{"compound": "MoCoNi₂Si₅(100) surface", "space_group": "#44", "system": "thickness t = 3.8 Å", "method": "HSE06", "calculated band-gap energy [eV]": 0.00}
{"compound": "In₂Al₂BAs₅(112̄0) surface", "space_group": "#160", "system": "thickness t = 4.0 Å", "method": "r²SCAN+D3(BJ)-ATM", "calculated smallest direct gap [eV]": 1.855}
{"compound": "PdAg3", "space_group": "P63/mmc", "system": "Zn substituting for Ag, 1 in 18", "method": "r²SCAN", "lattice constant a [angstrom]": 5.696, "length of lattice vector c [angstrom]": 4.680, "average distance from the dopant site to its 12 nearest neighbors [angstrom]": 2.828, "change in cell volume per atom [%]": -0.719}
{"compound": "CrPd₅Te", "space_group": "#123", "system": "Te-site S, 1 out of 4", "method": "r²SCAN+rVV10", "remark": "not the ground state", "mean density of states in a window of roughly ±0.4 eV centred on EF [states/eV per atom]": 0.782, "spin polarisation of the electronic states near the Fermi level [%]": 61.29, "total spin magnetic moment of the cell [Bohr magnetons]": 15.64, "maximum local spin moment [Bohr magnetons]": 3.659}
{"compound": "Pd3Te2", "space_group": "Cmcm", "system": "Cd substituting for Pd (9-fold site), 16.7% Cd", "method": "HSE06", "mean density of states in a window of roughly ±0.4 eV centred on EF [states/eV per atom]": 0.360}
{"compound": "Hf₂TaAu", "space_group": "#123", "system": "neutral antisite Au on the Ta sublattice, 32-atom simulation cell", "method": "r²SCAN+rVV10+SOC", "mean density of states in a window of roughly ±0.4 eV centred on EF [states/eV per atom]": 0.852}
{"compound": "Ba₂AgB₂O₆", "space_group": "#12", "method": "r²SCAN+SOC", "mean density of states in a window of roughly ±0.4 eV centred on EF [states/eV per atom]": 0.114}
{"compound": "MgY2Te4", "space_group": "I41/amd", "system": "P substituting for Te, 1 in 16", "method": "PBEsol", "lattice constant a [angstrom]": 8.669, "length of lattice vector c [angstrom]": 12.43, "average distance from the dopant site to its 4 nearest neighbors [angstrom]": 2.662, "change in cell volume per atom [%]": -2.187}
{"compound": "Ti₂ZnGa", "space_group": "#123", "system": "neutral missing Zn atom, 32-atom simulation cell", "method": "HSE06", "mean density of states in a window of roughly ±0.4 eV centred on EF [states/eV per atom]": 0.636}
{"compound": "ScPtGa", "space_group": "#157", "system": "Ga-site Hg, 1 out of 9", "method": "PBEsol", "mean density of states in a window of roughly ±0.4 eV centred on EF [states/eV per atom]": 0.581}
{"compound": "SrCaAuAl", "space_group": "Amm2", "system": "(110) surface, 9.4 Å film", "method": "r²SCAN", "workfunction [eV]": 3.01}
{"compound": "ScNi₂Zn₁₀", "space_group": "#2", "system": "Ni-site Ag, 1 out of 4", "method": "HSE06", "mean density of states in a window of roughly ±0.4 eV centred on EF [states/eV per atom]": 0.338}
{"compound": "Mn₃Al₉Si", "space_group": "#194", "system": "Mn-site Cr, 1 out of 6", "method": "PBEsol", "remark": "doubtful", "ΔE_sub [eV]": 0.41}
{"compound": "ordered PbTe₀.₅Se₀.₅", "space_group": "#51", "method": "LDA", "remark": "doubtful: it includes the strain energy of another functional's geometry", "ΔH_mix relative to PbTe (Cmcm) and PbSe (Cmcm) [meV/atom]": 33.44}
{"compound": "CaYTeSe(112̄0) surface", "space_group": "#160", "system": "thickness t = 8.4 Å", "method": "WC", "mean density of states in a window of roughly ±0.2 eV centred on EF [states/eV per atom]": 0.606}
{"compound": "HgSb2", "system": "(110) film, about 10 Å thick, with Bi for the outermost Sb", "method": "PBEsol", "mean density of states in a window of roughly ±0.2 eV centred on EF [states/eV per atom]": 0.594}
{"compound": "ordered RuSi₀.₇₅Ge₀.₂₅", "space_group": "#146", "method": "HSE06", "ΔH_mix relative to RuSi (P213) and RuGe (P213) [meV/atom]": 10.70}
{"compound": "MgZrN₂(100) surface", "space_group": "#62", "system": "thickness t = 9.6 Å", "method": "r²SCAN", "calculated band-gap energy [eV]": 2.21}
{"compound": "Ti₄GaC₂As", "space_group": "#187", "method": "r²SCAN", "enthalpy of formation [eV/atom]": -0.95}
{"compound": "BaSrSi(100) surface", "space_group": "#62", "system": "thickness t = 12.6 Å", "method": "SG4", "remark": "doubtful: the gap is so narrow that the bands may be crossed or inverted", "calculated smallest direct gap [eV]": 0.139}
{"compound": "In₂GaP₃", "space_group": "#8", "system": "neutral missing Ga atom (site 1 of 2), relative to the pure elements, supercell of 36 atoms", "method": "MACE-MPA-0 (machine-learned potential)", "formation enthalpy [eV]": 2.62}
{"compound": "Ti₂NbCN₂", "space_group": "#139", "system": "neutral missing Ti atom, 30-atom simulation cell", "method": "PBEsol", "mean density of states in a window of roughly ±0.4 eV centred on EF [states/eV per atom]": 0.322}
{"compound": "RhPd₃Ge₄", "space_group": "#6", "system": "neutral missing Ge atom (site 2 of 4), 32-atom simulation cell", "method": "r²SCAN", "remark": "doubtful: the result may have an error that comes from the set-up or the analysis", "average outward displacement of the defect's nearest neighbors [angstrom]": -0.016}
{"compound": "V2Se3", "space_group": "C2/m", "system": "sheet, 1 layer", "method": "rev-vdW-DF2", "workfunction [eV]": 5.13}
{"compound": "ordered Cd₀.₈Zn₀.₂S₀.₆Se₀.₄", "space_group": "#8", "method": "r²SCAN+SOC", "hole effective mass (harmonic mean over directions) [m₀]": 0.317}
{"compound": "Ca₂Ru₂O₇", "space_group": "#74", "system": "neutral Ca interstitial, relative to the pure elements, supercell of 44 atoms", "method": "r²SCAN+D3(BJ)-ATM", "remark": "doubtful: it includes the strain energy of another functional's geometry", "formation enthalpy [eV]": -3.04}
{"compound": "Sc2RuIr", "system": "(110) film, about 9 Å thick, with Ag for the outermost Ir", "method": "r²SCAN", "workfunction [eV]": 4.19}
{"compound": "CdZn3STe3", "space_group": "Pm", "system": "neutral Te vacancy (site 2 of 3), 32-atom cell", "method": "r²SCAN", "average outward displacement of the defect's nearest neighbors [angstrom]": -0.292, "largest displacement of a host atom [angstrom]": 0.993}
{"compound": "Sn3Sb2As", "space_group": "I4/mmm", "system": "(001) surface, 17.9 Å film", "method": "PBEsol", "calculated band-gap energy [eV]": 0.00}
{"compound": "MnCoFe₆Pd₂Ni₂", "space_group": "#6", "method": "HSE06", "mean density of states in a window of roughly ±0.4 eV centred on EF [states/eV per atom]": 0.358, "spin polarisation of the electronic states near the Fermi level [%]": -45.05, "maximum local spin moment [Bohr magnetons]": 3.719}
{"compound": "ZnC", "space_group": "#194", "system": "Zn-site Ni, 6.25% Ni doping", "method": "r²SCAN+rVV10", "lattice constant a [angstrom]": 2.471, "length of lattice vector c [angstrom]": 19.74, "average distance from the dopant site to its 6 nearest neighbors [angstrom]": 2.499, "change in cell volume per atom [%]": -0.002}
{"compound": "Ba3Ni2O6", "space_group": "I4/mmm", "method": "PBEsol", "enthalpy of formation [eV/atom]": -1.87}